With PBE0-D3(BJ)//ωB97X-D3(BJ), we obtain for the prereaction complex for gas-phase formation of Ti(NH2NH)Br3 and HBr from TiBr4 and N2H4 by protonolysis (singlet) (remark: not checked against measurements) a relative enthalpy at 298 K (vs. separated reactants) of -80.2 kJ/mol.

With ωB97M-V//ωB97X-D3(BJ), we obtain for the post-reaction complex for the gas-phase silyl transfer MoO2I2 + Si2H6 → MoO2(SiH3)I + SiH3I (singlet) (remark: not checked against measurements) a relative enthalpy at 298 K (vs. separated reactants) of 21.8 kJ/mol.

With ωB97M-V//ωB97X-D3(BJ), we obtain for the product adduct in the gas-phase ligand-exchange reaction of SiHCl3 with AlI3 to give SiCl3I and AlHI2 (singlet) (remark: not checked against measurements) a relative enthalpy at 298 K (vs. separated reactants) of 90.0 kJ/mol.

Calculations on the pre-reactive complex in the gas-phase reaction of WF6 with SiH(NH2)3 to give WHF5 and SiF(NH2)3 (singlet; second reactant: a molecular model of a hydride on nitride; surface modeled: silicon nitride) with PBE0-D3(BJ)//ωB97X-D3(BJ) (remark: not checked against measurements) yield a relative enthalpy at 298 K (vs. separated reactants) of -38.0 kJ/mol.

With r2SCAN-D4//ωB97X-D3(BJ), we obtain for the reactant complex of the gas-phase reaction Al(CH3CH(CH3)O)(CH3)2 + SiF(OSiH3)3 → Al(CH3)2F + Si(OSiH3)3(OCH(CH3)2) (singlet; second reactant: a molecular model of a fluoride; surface modeled: silica) (remark: not checked against measurements) a relative enthalpy at 298 K (vs. separated reactants) of -118.6 kJ/mol.

With PW6B95-D3(BJ)//ωB97X-D3(BJ), we obtain for the product adduct in the gas-phase ligand-exchange reaction of TiBr4 with AlI3 to give TiBr3I and AlBrI2 (singlet) (remark: not checked against measurements) a relative enthalpy at 298 K (vs. separated reactants) of -58.4 kJ/mol.

Calculations on the product complex for Si(CH3)3(OCH3) + Si(O)(OSiH3)3 → Si(CH3)3(OCH2) + Si(OH)(OSiH3)3 in the gas phase (doublet; second reactant: a molecular model of a non-bridging oxygen, which is an Si-O radical; surface modeled: silica) with PW6B95-D3(BJ)//ωB97X-D3(BJ) (remark: not checked against measurements) yield a relative enthalpy at 298 K (vs. separated reactants) of -145.3 kJ/mol.

Calculations on the product complex for WCl5 + SiH(NH2)3 → WHCl4 + SiCl(NH2)3 in the gas phase (doublet; second reactant: a molecular model of a hydride on nitride; surface modeled: silicon nitride) with PBE0-D3(BJ)//ωB97X-D3(BJ) (remark: not checked against measurements; strong spin-orbit coupling is left out) yield a relative enthalpy at 298 K (vs. separated reactants) of -127.5 kJ/mol.

With ωB97M-V//ωB97X-D3(BJ), we obtain for a reaction intermediate of RhCl(PF3)2 + AlH3 → RhH(PF3)2 + AlH2Cl (ligand exchange, gas phase) (singlet, with both the old and the new bonds) (remark: not checked against measurements) a relative enthalpy at 298 K (vs. separated reactants) of -240.5 kJ/mol.

Calculations on an intermediate of the gas-phase ligand exchange Nb(N(CH3)2)5 + AlH3 → NbH(N(CH3)2)4 + AlH2(N(CH3)2) (singlet, with both the old and the new bonds) with ωB97M-V//ωB97X-D3(BJ) (remark: not checked against measurements) yield a relative enthalpy at 298 K (vs. separated reactants) of -157.0 kJ/mol.

With r2SCAN-D4//ωB97X-D3(BJ), we obtain for the reactant complex of the gas-phase oxidative addition MoBr4 + NH3 → MoH(NH2)Br4 (triplet) (remark: not checked against measurements) a relative enthalpy at 298 K (vs. separated reactants) of -96.1 kJ/mol.

With ωB97M-V//ωB97X-D3(BJ), we obtain for the entrance-channel complex of the gas-phase Al(CH3)2Cl + SiH2Cl2 → Al(CH3)Cl2 + SiH2ClCH3 exchange reaction (singlet) (remark: not checked against measurements) a relative enthalpy at 298 K (vs. separated reactants) of -32.6 kJ/mol.